First-principles data

Q: What does HISS give for Ta on Hf's site in HfO2 [Pca21] (net spin 2 μB at charge -1 and 1 μB at charge -2) (remark: one charge is never the lowest (negative U))?
A: The ΔQ in the one-dimensional configuration coordinate diagram (-1/-2) is 8.72 amu^½ Å and the ΔR_max between charge states -1 and -2 is 0.57 Å.

Q: What does HISS give for As replacing N in beta-N4Si3 (on the N site with 3 Si neighbours at a mean 1.73 Å, net spin 1 μB at charge +1 and 0 μB at charge 0, in a metastable form at charge 0) (remark: one charge is never the lowest (negative U))?
A: The ΔQ in the one-dimensional configuration coordinate diagram (+1/0) is 1.03 amu^½ Å and the ΔR_max between charge states +1 and 0 is 0.14 Å.

Q: What does HISS give for Cr on Si's site in α-quartz SiO2 [P3221] (net spin 3 μB at charge -1 and 4 μB at charge -2, in a metastable form at charge -2)?
A: The ΔQ in the one-dimensional configuration coordinate diagram (-1/-2) is 3.28 amu^½ Å and the ΔR_max between charge states -1 and -2 is 0.35 Å.

Q: What does DD-r2SCAN give for a defect pair of a single vacancy and substitutional As in Si (net spin 0 μB at charge +1 and 1 μB at charge 0)?
A: The ΔQ in the one-dimensional configuration coordinate diagram (+1/0) is 3.72 amu^½ Å and the ΔR_max between charge states +1 and 0 is 0.36 Å.